According to DFT (PBEsol), LaScTa2O8 [Cm] has a shortest bond length from La to its first coordination sphere of 2.397 Å and a longest La–X distance (X = first-shell neighbor) of 2.639 Å. According to DFT (PBEsol), LaCN2Cl [P21/m] has a shortest bond length from La to its first coordination sphere of 2.528 Å and a longest La–X distance (X = first-shell neighbor) of 2.622 Å. At the DFT (PBEsol) level, Ba2LaNbO6 [C2/m] shows a shortest bond length from La to its first coordination sphere of 2.368 Å and a longest La–X distance (X = first-shell neighbor) of 2.374 Å. At the DFT (PBEsol) level, BaLaBiCl8 (barium lanthanum bismuth chloride) [C2] shows a shortest bond length from La to its first coordination sphere of 2.837 Å and a longest La–X distance (X = first-shell neighbor) of 2.887 Å.